Simulation summary

crystal & space group & functional & result & expt. \\
\hline
SnO2 & Fddd & evGW0@PBEsol & calculated band gap 3.4 eV & SnO2 (rutile, P42/mnm): band gap 3.7 eV (0 K) \\
ZnHfN2 & I-42d & GGA-PBEsol & static dielectric constant 12 & - \\